Calculated properties

BaHTe (No. 160) by r2SCAN+rVV10 => energy spacing of the two uppermost valence bands 0.22 eV
bismuth silicon oxide (No. 197) by DFT-r2SCAN => energy spacing of the two uppermost valence bands 0.00 eV
NaNdTe2 (R-3m) by r2SCAN+rVV10 => energy spacing of the two uppermost valence bands 0.00 eV
C13H10BrN3O3 (No. 2) by r2SCAN+rVV10 => energy spacing of the two uppermost valence bands 0.06 eV